Simulation summary

crystal & symmetry & case & functional & 275 nm refractive index (RI) of the film & extinction coefficient κ of the film at a wavelength of 275 nm \\
\hline
ZnSb2O6 & P42/mnm & gap: HSE06, wavelength: 275, period: 100, width: 30, height: 150 & r²SCAN with the gap of HSE06, with independent particles & 2.21 & 0.20 \\